DFT results

We ran HSE06 on r²SCAN geometries on an O atom (bonded to 2 Ga and 1 Zn; 2.50 Å from the defect) at interstitial H (charge -1; as a hydroxyl; nearest metals Zn at 2.5 Å, In at 2.8 Å, Ga at 2.9 Å, In at 2.9 Å and Ga at 3.5 Å) in a-InGaZnO4 at a low density of 4.75 g/cm³ (remark: such values missed their lab check; a learned potential made the glass; it may ionize in a larger cell; metals trap two of the electrons, and in HSE06 such forms are almost never as stable as charge +1; includes a lasting rearrangement of the glass) and found that its ¹⁷O quadrupole coupling C_Q (eQV_zz/h) is 3.53 MHz.
When an O atom (bonded to 2 In and 2 Ga; 3.55 Å from the defect) at an O vacancy (charge +2; the missing O was bonded to 1 In, 1 Ga and 2 Zn; nearest metals Zn at 2.6 Å, Zn at 2.9 Å, Ga at 3.1 Å, In at 3.1 Å and In at 3.4 Å) in amorphous InGaZnO_x (In/Ga/Zn molar ratio 3/1/2) is calculated with HSE06 on r²SCAN geometries (remark: such values missed their lab check; a learned potential made the glass; includes a lasting rearrangement of the glass), the ¹⁷O quadrupole coupling C_Q (eQV_zz/h) is 3.31 MHz.
When an MFM capacitor at V = 0 (film: Pca21 Hf0.5Zr0.5O2 (001), both electrodes: TiN (111) with Ti termination) (10 cation planes thick, ordered alloy, rock-salt TiN strained to fit the film, abrupt single-domain model, polarization counted from cubic fluorite, at the interface that the polarization points toward) is calculated with r²SCAN+rVV10 (remark: not checked against measurements; the film became distorted at an interface; the film reconstructed here), the film–electrode spacing, measured from the outermost cations to the first electrode plane is 2.63 angstrom, the rumpling of the electrode's first atomic plane is 0.21 angstrom, the electrode Bader charge (half nearest the interface) is 5.90 e/nm², the average Bader charge per O atom in the film's outermost O layer is -1.41 e and the height of the film's outermost O atom relative to its last cation plane is 1.54 angstrom.
When gaseous NCO (name: the neutral radical of the isocyanato ligand) is calculated with ωB97M-V//ωB97X-D3(BJ), the N 2p contribution to the hole orbital after ionisation without geometry relaxation is 59 %, the O 2p contribution to the hole orbital after ionisation without geometry relaxation is 32 %, the C 2p contribution to the hole orbital after ionisation without geometry relaxation is 7 % and the hole-orbital RMS radius (vertical ionisation) is 1.4 angstrom.
When the gas-phase reaction Si(NMe2)3(SH) → Si(NMe2)3 + SH is calculated with a collision-limit estimate on PBE0-D3(BJ) (remark: not checked against measurements), the upper bound on log10(k∞/s⁻¹) at 200 °C is -24.3, the upper bound on log10(k∞/s⁻¹) at 300 °C is -16.9 and the upper bound on log10(k∞/s⁻¹) at 400 °C is -11.7.
When a Co atom (in a molecule with no bond to the surface; bonded to 7 C) of intact adsorbed CoCp(CO)2 on (101)-oriented α-cristobalite SiO2 with a single-silanol surface concentration of 4.9 × 10¹⁴ cm⁻² (coverage 0.61 per nm²) is calculated with r²SCAN+rVV10, the shortest Co-C bond distance is 1.71 angstrom, the longest Co–C bond length is 2.09 angstrom and the height h above the top non-H atom of the adsorbate-free slab is 2.3 angstrom.
When the (110) APB in InAs (F-43m) (after sliding sideways from the ideal structure) is calculated with DFT-r2SCAN, the dilatation normal to the fault plane is 0.043 angstrom.
We ran HSE06 on r²SCAN geometries on an O atom (bonded to 2 In and 1 Ga; 3.30 Å from the defect) at an O vacancy (charge 0; the missing O was bonded to 3 In and 1 Zn; nearest metals In at 1.8 Å, In at 2.0 Å, Zn at 2.1 Å, In at 2.6 Å and Ga at 3.3 Å) in amorphous InGaZnO_x (In/Ga/Zn molar ratio 2/1/1) (remark: such values missed their lab check; a learned potential made the glass) and found that its ¹⁷O quadrupole coupling C_Q (eQV_zz/h) is 5.51 MHz.
When a freestanding 0.44-nm-thick (100)-oriented thin film of Ru2Si (Pnma) (10 atomic layers, both faces Ru-terminated and cut 0.18 Å above the next Si layer, 300 K, current along [001]) is calculated with PBEsol + non-self-consistent spin-orbit coupling on rescaled r²SCAN geometries (remark: not checked against measurements; functionals differ widely on its moments), the ballistic Landauer conductance per width is 2.79 G₀/nm, the Sharvin conductance per unit area is 0.495 ×10¹⁵ S/m², the conductance per unit cross section relative to bulk in the ballistic limit is 0.969 and the (σ/τ)/(σ/τ)_bulk at equal constant τ is 0.518.
We ran DFT-r2SCAN on N occupying the oxygen site in amorphous 1:2:1 In-Ga-Zn oxide (charge 0, with N bonded to Ga at 1.91 Å, Zn at 1.97 Å, Zn at 2.00 Å) (remark: a learned potential made the glass) and found that its net Bader charge of that nitrogen atom is -1.18 e.
When cyclo[C(CH2CH3)(O)CHCHCHCH] adsorbed on Rh(211) is calculated with rev-vdW-DF2 (remark: this method missed its lab check), the reaction energy to form it from the gases CH4, H2O and H2 is 5.47 eV.
When AlMe3 adsorbed on bare rutile GeO2(110) (coverage 0.93 per nm², intact) is calculated with RPBE-D3//r²SCAN+rVV10 (remark: not checked against measurements; the gap nearly closes, so it's sensitive to the cell and method; depends on the slab's thickness; at best metastable, as a reacted form is lower in r2SCAN+rVV10), the E_ads (vs. ½ Al2Me6) is -0.59 eV.